Calculations on a free-standing 2D crystal of Sn₂TiS₆ (C2/m, monoclinic) (1L nanosheet) with PBE+D3(BJ) yield a mean distance to the nearest neighbour of 2.503 Å, a height between the outermost atoms of 2.981 Å, a lattice constant a of 3.568 Å and a lattice constant b of 18.75 Å.

Calculations on a free-standing 2D crystal of Mo₃TaSe₈ (Cm, monoclinic) (1L nanosheet) with vdW-DF-C09 yield a work function of 5.49 eV.

With PET-OMAD-S+D3(BJ) (machine-learned potential), we obtain for Ti₂SrBaO₆ (Fm3̄m, cubic) (remark: doubtful: the cell and its end members may not have kept one structure) an energy of mixing from SrTiO3 and BaTiO3 in the Pm-3m structure of 6.740 meV/atom.

With r²SCAN, we obtain for NbTaHf₂ZrN₅ (Imm2, orthorhombic) a density of states within about 0.4 eV of the Fermi level of 0.370 states/eV per atom.

With GGA-PBE, we obtain for Bi_{Se} (site 2 of 7) in ordered WS₀.₂₅Se₁.₇₅ (P3m1, trigonal) (substituted fraction x = 1/21) (remark: doubtful: the moment doesn't fit the electron count, so bands are partly filled on this k-mesh) a theoretical widest gap near the Fermi level of 0.383 eV and a theoretical gap between filled and empty levels of 0.000 eV.

Calculations on a sheet of δ-GaSe (P63mc) (3 layers) with GLLB-SC yield a mean electron effective mass of 0.15 m_e.

With AM05, we obtain for Ge_{Si}× (site 2 of 5) in ordered Ge₀.₅Si₂.₅N₄ (Pm, monoclinic) (28-atom supercell, elemental reference states) (remark: doubtful: it includes the strain energy of another functional's geometry) a formation energy of 2.43 eV.

With RPBE, we obtain for the (001) surface of rutile VO2 (P42/mnm) (7.1 Å film) a net magnetic moment of 0.20 μB/atom.

With GGA-PBEsol, we obtain for a (100) slab of SnMg₂SiN₄ (I4̄, tetragonal) (11.8 Å thick film) a mean distance to the nearest neighbour of 1.869 Å, a distance between the film's outermost nuclei of 10.86 Å and a shortest distance between two atoms of 1.729 Å.

Calculations on a (112̄0) slab of ordered Sc₀.₅In₀.₅N (P3m1, trigonal) (3.5 Å thick film) with HSEsol yield an ionization energy of 5.19 eV.

With GGA-PBEsol, we obtain for a (110) slab of rock-salt PbTe (4.6 Å thick film) a surface energy of 0.26 J/m2.

With GGA-PBE, we obtain for SnZnO₃ (R32, rhombohedral) a hole mass (harmonic mean over directions) of 1.716 m_e, a shear modulus (Hill average) of 50.48 GPa, a Young's modulus (Hill average) of 136.3 GPa, an elastic constant C11 of 246.8 GPa, an elastic constant C12 of 136.4 GPa and an elastic constant C13 of 93.97 GPa.

Calculations on GaAlLu₂O₆ (R3, rhombohedral) with r²SCAN yield a mean electron effective mass of 0.40 m_e.

With HSE, we obtain for a sheet of Mo2WS3Te3 a theoretical band gap of 1.49 eV.

Calculations on a (0001) slab of Na3As-type Rb₃As (5.4 Å thick film) with r²SCAN yield a surface energy of 0.19 J/m2.

With GGA-PBEsol, we obtain for a vanadium-for-Cr substitution in CrB₄ (Immm, orthorhombic) (V doping level: 16.7%) a lattice constant a of 2.834 Å, a lattice constant b of 4.731 Å, a lattice constant c of 5.483 Å, a mean distance from the doped site to its 12 nearest neighbours of 2.171 Å and a change in volume per atom of 0.965 %.